{"compound": "skippenite (Bi2Se2Te)", "space_group": "R-3m", "system": "sheet, 1 layer", "method": "PBE+D3(BJ)", "conduction band minimum below the vacuum level [eV]": 4.73}
{"compound": "alpha-NaS(10-10) slab", "space_group": "P-62m, #189", "system": "11.1 Å slab", "method": "DFT-PBEsol", "conduction band minimum below the vacuum level [eV]": 3.56}
{"compound": "CdO", "space_group": "F-43m", "system": "(110) surface, 10.7 Å film", "method": "DFT-PBEsol", "conduction band minimum below the vacuum level [eV]": 5.38}
{"compound": "MgZnO2", "space_group": "R-3m", "system": "(11-20) surface, 4.6 Å film", "method": "PBE0@PBE", "conduction band minimum below the vacuum level [eV]": 3.55}
{"compound": "Al2BAs3(11-20) slab", "space_group": "P3m1, #156", "system": "9.5 Å slab", "method": "DFT-PBEsol", "conduction band minimum below the vacuum level [eV]": 4.50}
{"compound": "MgF2 (magnesium fluoride)", "system": "film, in (100) orientation,, approximately 9 Å thick", "method": "HSE06@PBE", "conduction band minimum below the vacuum level [eV]": 2.76}
{"compound": "Bi2Sb2Se3Te3", "system": "two-dimensional crystal", "method": "DFT (LDA)", "remark": "doubtful", "conduction band minimum below the vacuum level [eV]": 5.31}
{"compound": "zinc-blende BP(110) slab", "system": "8.0 Å slab", "method": "revPBE", "conduction band minimum below the vacuum level [eV]": 4.90}
{"compound": "BiSrS2F", "system": "two-dimensional crystal", "method": "rSCAN", "conduction band minimum below the vacuum level [eV]": 4.26}
{"compound": "neighborite (MgNaF3)", "system": "(001) surface plane, 8.0 Å slab", "method": "DFT (LDA)", "conduction band minimum below the vacuum level [eV]": 2.74}
{"compound": "TiO2(B)", "space_group": "C2/m", "system": "(100) surface, 17.6 Å film", "method": "vdW-DF-cx", "conduction band minimum below the vacuum level [eV]": 4.71, "experiment": "TiO2 (rutile, P42/mnm): electron affinity 4 eV (single crystal, derived from Au barrier height, assuming effective mass 9 m0, Au Schottky barrier)"}
{"compound": "ordered GeSe0.5Te0.5(010) slab", "space_group": "Cm, #8", "system": "6.1 Å slab", "method": "DFT-PBEsol", "conduction band minimum below the vacuum level [eV]": 4.32}
{"compound": "Ca2PbO4 (calcium lead oxide)", "space_group": "Pbam, #55", "system": "(010) surface plane, 9.9 Å slab", "method": "DFT-PBE", "conduction band minimum below the vacuum level [eV]": 3.62}
{"compound": "SnPtSe4 (tin platinum selenide)", "system": "two-dimensional crystal", "method": "DFT-HSE06", "remark": "doubtful: this k-mesh is coarse for a metal", "conduction band minimum below the vacuum level [eV]": 4.49}
{"compound": "AlN (aluminum nitride)", "system": "(10-10) surface plane, 10.7 Å slab", "method": "DFT (LDA)", "conduction band minimum below the vacuum level [eV]": 3.20, "experiment": "AlN (P63mc): electron affinity 1.9 eV"}
{"compound": "AlInO3 (aluminum indium oxide)", "space_group": "R3c, #161", "system": "(11-20) surface plane, 10.3 Å slab", "method": "HSE06@PBE", "conduction band minimum below the vacuum level [eV]": 4.41}
{"compound": "ScGe2SbSe5", "space_group": "P3m1, #156", "system": "two-dimensional crystal, thickness 1 layer", "method": "DFT (LDA)", "remark": "doubtful", "conduction band minimum below the vacuum level [eV]": 4.43}
{"compound": "matlockite-type SrFBr(100) slab", "system": "6.3 Å slab", "method": "rVV10", "conduction band minimum below the vacuum level [eV]": 2.05}
{"compound": "ordered CsBr0.5Cl0.5(11-20) slab", "space_group": "R-3m, #166", "system": "10.0 Å slab", "method": "HSE06@PBE", "conduction band minimum below the vacuum level [eV]": 1.12}
{"compound": "Zn3S2Se(11-20) slab", "space_group": "P3m1, #156", "system": "7.7 Å slab", "method": "DFT (LDA)", "conduction band minimum below the vacuum level [eV]": 3.98}
{"compound": "Sc2Se3", "space_group": "Pnma", "system": "(010) surface, 7.6 Å film", "method": "DFT-PBE", "conduction band minimum below the vacuum level [eV]": 4.60}
{"compound": "ordered Sn0.5Ge0.5O2", "system": "film, in (001) orientation,, thickness ≈ 8 Å, indexed as {101} in the underlying tetragonal cell, S substituted for the outermost O", "method": "LAK", "conduction band minimum below the vacuum level [eV]": 5.63}
{"compound": "ZnSnO3 (zinc tin oxide)", "space_group": "C2/m, #12", "system": "(100) surface plane, 19.0 Å slab", "method": "DFT-PBE", "conduction band minimum below the vacuum level [eV]": 5.55}
{"compound": "RbAsF6(11-20) slab", "space_group": "R-3, #148", "system": "3.8 Å slab", "method": "HSE06@PBE", "conduction band minimum below the vacuum level [eV]": 2.70}